Computed values

With TASK, we obtain for a Si dangling bond (backed by three Si) near the interface of SiO2 on Si(001) under 1.5% biaxial tension (at a depth of 0.9 Å in the Si from interface 2) (remark: one site in one model; shallow levels aren't counted) a q(EF = E_VBM), Si of 0.00 e and a stable charge state with the Fermi level at the conduction band minimum of Si of -1 e.
Calculations on an O vacancy near the interface of HfO2/SiO2 on Si(001) (within the amorphous HfO2 layer, at a distance of 1.1 Å from its first boundary with SiO2 (interface 2), site with 3 nearest-neighbor Hf) with HSE06 (remark: one site in one model; shallow levels aren't counted; a lower structure may be missing) yield a q(EF = E_VBM), Si of 2 e and a stable charge state with the Fermi level at the conduction band minimum of Si of 0.00 e.